Computed values

InGaZnO₄ in the amorphous phase, O atom (bonded to 1 In and 2 Ga; 3.53 Å from the defect) at an O vacancy (charge 0; the missing O was bonded to 1 In and 2 Ga; nearest metals Ga at 1.6 Å, Ga at 1.8 Å, In at 2.3 Å, Zn at 2.9 Å and Zn at 3.0 Å) by HSE06 on r2SCAN geometries (remark: such values missed their lab check; a learned potential made the glass) → ¹⁷O C_Q 5.77 MHz
amorphous SiO2 with 4.1 OH per nm², reaction O-H* + Hf(OtBu)4 → O-Hf(OtBu)3* + tBuOH (Hf(OtBu)4 = tetrakis(tert-butoxo)hafnium) at a full inhibitor layer of bis(dimethylamino)dimethylsilane (bound by SiMe2(NMe2)2 + H* → SiC4H12N* + C2H7N; 2.1 per nm²), 1.45 nm² cell, gas at 10 Pa by transition-state theory on ωB97M-V//r2SCAN+rVV10 (remark: not checked against measurements; crowded by its periodic images; one patch of a glass that a learned potential made; the slab has a lower form; with estimated vibrations) → Arrhenius activation energy of the reaction from the adsorbed state at 250 °C 1.27 eV, log k (base 10, k in s⁻¹) for the surface reaction from the adsorbed state at 250 °C -1.4